Computed values

When NaCl-type MgO (commensurate (001) film on NbN, space group I4/mmm, indexed on the pseudocubic cell with a ≤ b) is calculated with LDA (remark: the same calculation in r2SCAN+rVV10 missed its lab check; r2SCAN+rVV10 missed a lab check of how strain shifts anatase's soft mode), the frequency of the a-polarised soft phonon is 261 1/cm, the frequency of the b-polarised soft phonon is 261 1/cm, the ω_soft (E ∥ c) is 511 1/cm, the ratio of the soft-mode dielectric strength to the ionic permittivity along a is 1, the Δε_soft/ε_ion along b is 1 and the soft-mode fraction of the ionic dielectric constant along c is 1.